Relaxed structures from a DFT study of the gas-phase silylation CrO2Cl2 + Si2Cl6 → CrO2(SiCl3)Cl + SiCl4

They can include metastable forms and fragments. Learned potentials proposed many of the starting structures.

A free molecule (4 Cl, 1 Cr, 2 O and 1 Si atoms, singlet), relaxed in ωB97X-D3(BJ):
8
pbc="F F F"
Cr 0.91 0.748 -0.635
Cl 1.148 2.35 0.704
Cl -2.369 0.465 0.669
Si -0.697 -0.637 0.417
Cl 0.059 -1.183 2.208
Cl -1.078 -2.257 -0.716
O 1.959 -0.384 -0.723
O 0.068 0.898 -1.923
